Calculated properties

HSE06 on r²SCAN geometries run on non-crystalline In–Ga–Zn oxide with [In]:[Ga]:[Zn] = 4:2:3, Zn atom (bonded to 4 O; 3.19 Å from the defect) at interstitial H (charge -1; as a hydroxyl; nearest metals Zn at 2.5 Å, In at 2.7 Å, In at 2.7 Å, In at 2.9 Å and Ga at 3.1 Å) (remark: such values missed their lab check; a learned potential made the glass; it may ionize in a larger cell; metals trap two of the electrons, and in HSE06 such forms are almost never as stable as charge +1) finished: zinc-67 quadrupolar coupling C_Q = -18.6 MHz
r²SCAN run on a-InGaZnO4 model prepared by cooling at 3 K/ps, Zn atom (bonded to 5 O; 3.56 Å from the defect) at an O vacancy holding one H (charge -1; as H on metal; the missing O was bonded to 2 In, 1 Ga and 1 Zn; nearest metals Zn at 1.7 Å, Ga at 1.7 Å, In at 2.0 Å, In at 2.3 Å and Zn at 3.2 Å) (remark: such values missed their lab check; a learned potential made the glass; it may ionize in a larger cell; metals trap two of the electrons, and in HSE06 such forms are almost never as stable as charge +1) finished: zinc-67 quadrupolar coupling C_Q = 13.2 MHz, η (EFG) = 0.89
LAK on r²SCAN geometries run on non-crystalline In–Ga–Zn oxide with [In]:[Ga]:[Zn] = 3:1:1, Zn atom (bonded to 5 O; 3.75 Å from the defect) at an O vacancy holding one H (charge +1; as H on metal; the missing O was bonded to 2 In and 1 Zn; nearest metals In at 1.9 Å, In at 2.2 Å, Zn at 3.0 Å, Ga at 3.2 Å and In at 3.7 Å) (remark: such values missed their lab check; a learned potential made the glass; includes a lasting rearrangement of the glass) finished: zinc-67 quadrupolar coupling C_Q = -27.3 MHz
r²SCAN with semicore states run on non-crystalline In–Ga–Zn oxide with [In]:[Ga]:[Zn] = 5:1:3, Zn atom (bonded to 4 O at 1.92 to 2.01 Å), pristine, quenched model 1 (remark: such values missed their lab check; a learned potential made the glass; the sign means little, as η is near 1) finished: zinc-67 quadrupolar coupling C_Q = 16.7 MHz
HSE06 on r²SCAN geometries run on amorphous In-Ga-Zn oxide (In:Ga:Zn = 5:1:6), Zn atom (bonded to 5 O at 1.93 to 2.29 Å), defect-free, quenched sample 2 (remark: such values missed their lab check; a learned potential made the glass) finished: zinc-67 quadrupolar coupling C_Q = 18.1 MHz
r²SCAN with semicore states run on non-crystalline In–Ga–Zn oxide with [In]:[Ga]:[Zn] = 1:1:4, Zn atom (bonded to 4 O at 1.86 to 2.12 Å), pristine, quenched model 2 (remark: such values missed their lab check; a learned potential made the glass) finished: zinc-67 quadrupolar coupling C_Q = 35.2 MHz
r²SCAN with semicore states run on amorphous In-Ga-Zn oxide (In:Ga:Zn = 3:1:2), Zn atom (bonded to 4 O at 1.94 to 2.04 Å), defect-free, quenched sample 4 (remark: such values missed their lab check; a learned potential made the glass) finished: zinc-67 quadrupolar coupling C_Q = 15.0 MHz
r²SCAN run on amorphous Ga-Zn-O with Ga:Zn = 2:1, Zn atom (bonded to 4 O; 3.11 Å from the defect) at an O vacancy holding two H (charge 0; as two H on metals; the missing O was bonded to 3 Ga; nearest metals Ga at 1.9 Å, Ga at 2.0 Å, Ga at 2.4 Å, Ga at 3.3 Å and Ga at 3.4 Å) (remark: such values missed their lab check; a learned potential made the glass) finished: zinc-67 quadrupolar coupling C_Q = 16.8 MHz, η (EFG) = 0.60
LAK on r²SCAN geometries run on non-crystalline In–Ga–Zn oxide with [In]:[Ga]:[Zn] = 2:1:2, Zn atom (bonded to 4 O; 3.50 Å from the defect) at interstitial H (charge -1; as H on metal; nearest metals In at 1.9 Å, In at 2.0 Å, Zn at 3.1 Å, Zn at 3.3 Å and Zn at 3.5 Å) (remark: such values missed their lab check; a learned potential made the glass; usually not the lowest form at this charge; includes a lasting rearrangement of the glass) finished: zinc-67 quadrupolar coupling C_Q = -22.8 MHz
r²SCAN run on amorphous In-Ga-Zn oxide (In:Ga:Zn = 1:1:2), Zn atom (with a share of the trapped electrons; neighbours O at 1.94, 2.02 and 2.17 Å; nearest metal In at 2.63 Å; 2.33 Å from the defect) at interstitial H (charge -1; as a hydroxyl; nearest metals Zn at 2.3 Å, Zn at 2.4 Å, In at 2.5 Å, Zn at 2.8 Å and Zn at 3.1 Å) (remark: such values missed their lab check; a learned potential made the glass; metals trap two of the electrons, and in HSE06 such forms are almost never as stable as charge +1) finished: zinc-67 quadrupolar coupling C_Q = 22.3 MHz, η (EFG) = 0.42
HSE06 on r²SCAN geometries run on amorphous In-Zn oxide (In:Zn = 1:3), Zn atom (bonded to 5 O; 2.70 Å from the defect) at interstitial H (charge +1; as a hydroxyl; nearest metals Zn at 2.5 Å, Zn at 2.5 Å, Zn at 2.6 Å, Zn at 2.6 Å and Zn at 2.6 Å) (remark: such values missed their lab check; a learned potential made the glass; includes a lasting rearrangement of the glass) finished: zinc-67 quadrupolar coupling C_Q = -16.9 MHz
r²SCAN run on non-crystalline In–Ga–Zn oxide with [In]:[Ga]:[Zn] = 1:3:6, Zn atom (bonded to 5 O; 3.36 Å from the defect) at an O vacancy holding one H (charge +1; as H on metal; the missing O was bonded to 1 In, 2 Ga and 1 Zn; nearest metals Ga at 1.8 Å, Zn at 1.9 Å, In at 2.6 Å, Ga at 2.9 Å and Ga at 3.3 Å) (remark: such values missed their lab check; a learned potential made the glass; includes a lasting rearrangement of the glass) finished: zinc-67 quadrupolar coupling C_Q = 13.7 MHz, η (EFG) = 0.78